Compound & Symmetry & Method & 400–700 nm absorption cross section per volume of a sphere in water in the small-particle limit [μm²/μm³] & 700–1350 nm absorption cross section per volume of a sphere in water in the small-particle limit [μm²/μm³] \\
\hline
Zr7Co2Au2 & Imm2 & r2SCAN & 15 & 4.5 \\